| formula | case | functional | remark | result |
|---|---|---|---|---|
| an O vacancy with added 2 H near the interface of Al2O3 on Al0.25Ga0.75N(0001) | 0.8 Å into the amorphous Al2O3 from interface 1, the Ga face, (0001), of Al0.25Ga0.75N against Al2O3 | r²SCAN | one site in one model; a metastable level in HSE06; the passivant doesn't stay bonded at the defect; includes a wider rearrangement of the stack; its depth differs with its charge; the same calculation in HSE06 missed its lab check | transition level above valence band of Al0.25Ga0.75N (+4/+3) 1.91 eV; transition level above valence band of Al0.25Ga0.75N (+3/+2) 0.28 eV |
| a Si dangling bond (backed by three N) with Sb in place of the Si near the interface of Si3N4 on the polar faces of Al0.25Ga0.75N | 5.1 Å into the amorphous Si3N4 from interface 2, the N face, (000-1), of Al0.25Ga0.75N against Si3N4 | HISS | one site in one model; a metastable level in HSE06; involves a charge at which the stack's own anions bond to each other; the same calculation in HSE06 missed its lab check | transition level above valence band of Al0.25Ga0.75N (+2/+1) 1.71 eV |
| an Al vacancy near the interface of SiO2 on the polar faces of Al0.25Ga0.75N | 5.9 Å into the Al0.25Ga0.75N from interface 1, the metal face, (0001), of Al0.25Ga0.75N against SiO2, at a site bonded to 4 N | HISS | one site in one model; a metastable level in HSE06; the defect moves or rebonds away from this site; not converged with the cell's size; an unsure charge correction; the same calculation in HSE06 missed its lab check | transition level above valence band of Al0.25Ga0.75N (+3/+2) 1.43 eV |